Calculated properties

Crystal & Symmetry & System & Theory & Remark & Result \\
\hline
palladium(II) sulfide (PdS) & P42/mmc & - & Meep, on r²SCAN & - & polarization extinction ratio (PER) of the wire grid at 365 nm 26.2 dB; TM transmittance of the wire-grid polarizer at 365 nm 65 % \\
Sr2ZnIrO6 & I4/m & (100) surface & r²SCAN & - & surface energy 1.08 J/m² \\
In4Sb3Se (001) surface & I4/mmm & - & r²SCAN+rVV10 & - & surface energy 0.46 J/m² \\
Ta-Ni-Ga compound Ta2Ni3Ga & P63/mmc & (21-30) slab & r²SCAN & - & surface energy 2.57 J/m² \\
Sc-Os-Zn compound Sc5OsZn4 & R-3m & spin-orbit: if heavy & the bands' velocities (r²SCAN, with PBEsol's spin-orbit correction) & - & Drude plasma energy at the r2SCAN level, with any correction for the spin-orbit interaction 3.61 eV \\
Sn2Mg2As3P (30-1) surface & C2 & - & r²SCAN+rVV10 & - & surface energy 0.82 J/m² \\
PbTiS2 (lead titanium sulfide) & R-3m & - & r²SCAN+rVV10 & - & ρ 6.05 g/cm³; energy relative to competing phases 9 meV/atom; crystal binding energy relative to isolated atoms 4.75 eV per atom; Fermi-level density of states 0.57 per eV per atom \\
Zn2Pd3O8 (zinc palladium oxide) & C2/m & temperature: 300 & HSE06 & - & κph at room temperature along the most thermally conductive direction, from the BTE at the HSE06 level 16.31 W m⁻¹ K⁻¹; isotopically pure mean κL at room temperature (HSE06, BTE) 12.33 W m⁻¹ K⁻¹; 4-phonon scattering normalised by total scattering for heat-transporting modes at room temperature (phonon Boltzmann equation, HSE06 hybrid DFT) 7.4 %; Λ at κ_cum/κL = 0.5 (HSE06 phonon BTE, 300 K) 75.3 nm; BTE-calculated a-axis lattice thermal conductivity κL at room temperature at the HSE06 level 6.23 W m⁻¹ K⁻¹; b-axis lattice thermal conductivity at room temperature (HSE06, phonon BTE) 13.93 W m⁻¹ K⁻¹ \\
Hf-Mn-Zn compound Hf5MnZn4 & P4/mmm & - & r²SCAN & - & shear modulus μ 64 GPa; E 165 GPa \\
Sc3IrZn2 & Cmmm & (151) surface & r²SCAN & - & surface energy 1.53 J/m² \\
Fe-Pd compound FePd4 & I4/m & (231) slab & r²SCAN & - & surface energy 1.71 J/m² \\
CdAl4Sb4S & R3m & (11-23) surface & r²SCAN & may be polar & surface energy 0.69 J/m² \\
cubic Laves phase V2Zr & - & - & r²SCAN, with independent particles & - & 365 nm k value of the film 3.17; film n at 365 nm 2.38 \\
CdSb4O9 & P2/c & temperature: 300, mass of: Sb, mass: 209.0 & Boltzmann equation in r²SCAN, with Sb's mass set to 209 & - & coherence fraction κC/(κP + κC) at room temperature from r2SCAN BTE calculations with one element's mass modified 14.31 %; 4-phonon to total scattering rate ratio τ_4ph⁻¹/τ_tot⁻¹ for heat-carrying modes with one element's mass rescaled (phonon BTE, r2SCAN, 300 K) 7.4 %; Λ50 at room temperature (phonon BTE, r2SCAN, mass of one element changed) 43.6 nm; a-axis lattice thermal conductivity κ_lat at room temperature with mass substitution on one element (r2SCAN, phonon BTE) 2.10 W m⁻¹ K⁻¹; phonon thermal conductivity along the b axis at room temperature from r²SCAN Boltzmann transport calculations with the mass of one atomic species modified 2.11 W m⁻¹ K⁻¹; κL along c at room temperature (r2SCAN BTE, mass of one atomic species changed) 3.10 W m⁻¹ K⁻¹ \\
Sc7In3N2 (scandium indium nitride) & I4/mmm & temperature: 300, mass of: In, mass: 45.0 & Boltzmann equation in the hybrid HSE06, with In's mass set to 45 & without scattering by electrons; metallic, and in good metals electrons carry most of the heat; the lattice part leaves out scattering by electrons, so may be too high & direction-averaged lattice thermal conductivity κ_lat at room temperature from the HSE06 phonon BTE with one element's atomic mass altered 12.90 W m⁻¹ K⁻¹; κL along the highest-κL direction with one element's mass modified (BTE, HSE06, 300 K) 17.23 W m⁻¹ K⁻¹; lattice thermal conductivity along the least conductive direction at room temperature (BTE, HSE06, atomic mass of one element changed) 4.23 W m⁻¹ K⁻¹; phonon thermal conductivity anisotropy (highest/lowest direction) at room temperature from the Boltzmann equation in HSE06, with mass substitution on one element 4.07; average isotopically pure lattice thermal conductivity at room temperature (BTE, HSE06, atomic mass of one element changed) 12.92 W m⁻¹ K⁻¹; a-axis lattice thermal conductivity at room temperature (BTE, HSE06, atomic mass of one element modified) 17.23 W m⁻¹ K⁻¹ \\
CdMgTeS & P3m1 & - & Boltzmann equation in r²SCAN+rVV10 & - & coherence fraction κC/(κP + κC) at room temperature from r2SCAN BTE calculations 1.04 %; ratio of κL in the most conductive direction to that in the least conductive at room temperature (Boltzmann transport, r²SCAN) 1.60; lattice contribution to the thermal conductivity along the least conducting axis at room temperature, calculated by solving the BTE with the r²SCAN functional 4.95 W m⁻¹ K⁻¹; r2SCAN Boltzmann-equation mean phonon linewidth relative to frequency at room temperature 1.42 %; average κ_lat (r2SCAN+vdW, 300 K) 6.94 W m⁻¹ K⁻¹ \\
Sr3Ge2O7 & P21/c & - & r²SCANh & - & magnetization M 0.00 Bohr magnetons per atom \\
rock salt calcia & Fm-3m & - & r²SCAN & - & largest eigenvalue of κ_lat (r2SCAN, phonon BTE, T = 300 K) 28.25 W m⁻¹ K⁻¹ \\
ilmenite silver antimonate (0001) surface & - & - & r²SCAN+rVV10 & - & ionisation energy 5.58 eV \\
MgHgTe2 (magnesium mercury telluride) & R3m & - & HSE06 & - & calculated direct gap Eg^dir 0.99 eV; calculated band-gap energy (incl. SOC) 0.69 eV \\
ZrGe2O6 & P42/mnm & - & Boltzmann equation in r²SCAN & - & coherence fraction κC/(κP + κC) at room temperature from r2SCAN BTE calculations 7.85 %; ratio of κL in the most conductive direction to that in the least conductive at room temperature (Boltzmann transport, r²SCAN) 1.20; κ_lat along the lowest-conductivity axis (T = 300 K, r²SCAN) 9.00 W m⁻¹ K⁻¹; r2SCAN Boltzmann-equation mean phonon linewidth relative to frequency at room temperature 2.26 %; directionally averaged lattice thermal conductivity κL at room temperature from the r2SCAN phonon BTE 9.61 W m⁻¹ K⁻¹ \\
high-temperature barium metasilicate & - & - & r²SCAN, harmonic & - & r2SCAN wavenumber of the lowest Γ-point optical phonon (negative when imaginary) 41 1/cm; largest vibrational wavenumber at the Brillouin-zone centre (r2SCAN, LO shift omitted) 1037 1/cm; softest cell-doubling zone-boundary phonon in r2SCAN (imaginary frequencies given as negative) 28 1/cm; frequency of the most unstable phonon mode from r2SCAN (negative, or 0 if all modes are stable) 0 1/cm; highest lattice vibrational frequency from the r2SCAN meta-GGA 1080 1/cm; mean vibrational frequency from the r²SCAN functional 415 1/cm \\
wurtz-stannite GaCd2AgS4 & - & temperature: 500 & r²SCAN & - & largest eigenvalue of κ_lat (r2SCAN, phonon BTE, T = 500 K) 1.12 W m⁻¹ K⁻¹; r2SCAN-BTE orientationally averaged lattice thermal conductivity at 500 K in the isotopically pure limit 1.07 W m⁻¹ K⁻¹; four-phonon contribution to the total scattering rate of heat-carrying phonons at 500 K (BTE, r2SCAN) 33.2 %; κ-weighted median phonon MFP (r2SCAN, BTE, 500 K) 44.2 nm; κL along a at 500 K (BTE, r2SCAN) 1.05 W m⁻¹ K⁻¹; b-axis κl at T = 500 K obtained by solving the BTE with the r²SCAN functional 1.01 W m⁻¹ K⁻¹ \\
VAgOF4 & P21/c & - & r²SCAN+rVV10 & - & ρ 4.90 g/cm³; energy relative to competing phases -78 meV/atom; crystal binding energy relative to isolated atoms 4.56 eV per atom \\
ScNb2O6 (scandium niobium oxide) & P21/c & - & r²SCAN & - & formation energy from the elements -3.13 eV per atom \\
Mo4N3 (molybdenum nitride) & I4/mmm & - & Meep, on r²SCAN & - & polarization extinction ratio (PER) of the wire grid at 193 nm 20.5 dB; TM transmittance of the wire-grid polarizer at 193 nm 28 % \\
Lu-Pt compound Lu3Pt4 & R-3 & - & r²SCAN & - & shear modulus μ 35 GPa; E 98 GPa \\
Zr6MoZn5 & Cmmm & - & r²SCAN & - & calculated energy band gap 0.00 eV \\
In2Te2S & Cc & temperature: 600, bands: hse06, carriers: electrons, doping: 19 & AMSET without the carriers' screening of phonons (r²SCAN's bands fitted to HSE06's, with spin-orbit coupling) & - & Seebeck coefficient calculated with AMSET at 600 K and an electron concentration of 10¹⁹ cm⁻³ -196 μV/K; n-type PF_max at 600 K calculated with AMSET 5.5 μW/(cm K²); AMSET-calculated best-axis power factor (PF) at 600 K, maximized over electron concentration 13.2 μW/(cm K²); AMSET n-type PF_best/PF_worst at 600 K and the optimal doping for the best axis 2.5; peak dimensionless figure of merit for electron carriers at 600 K with an assumed phonon thermal conductivity κph 0.20 \\
B2 MgTl & Pm-3m & - & the Boltzmann equation for a metal (on r²SCAN's electron-phonon coupling, with PBEsol's spin-orbit correction) & - & electron MFP at room temperature (r²SCAN, incl. SOC correction if any) 8.9 nm; phonon-limited electrical resistivity at room temperature (r2SCAN, including any spin-orbit correction) 12.03 μΩ·cm; 300 K resistivity of 8-nm-wide square nanowires from r2SCAN, corrected for spin-orbit interaction where applicable 20.1 μΩ·cm; τ_Drude(300 K) 5.62 fs; resistivity along the most resistive direction divided by that along the least resistive (r²SCAN, any spin-orbit correction included) 1.00; electrical resistivity due to phonon scattering at room temperature in the direction of highest conductivity (r²SCAN plus any spin-orbit coupling correction) 12.03 μΩ·cm \\
TiZnCsOF5 & Imma & - & r²SCAN+rVV10 & - & formation energy from the elements -3.21 eV per atom \\
La2ZrO5 (lanthanum zirconium oxide) & C2/c & spin-unpolarized & r²SCAN & - & ρ 6.08 g/cm³; crystal binding energy relative to isolated atoms 7.18 eV per atom \\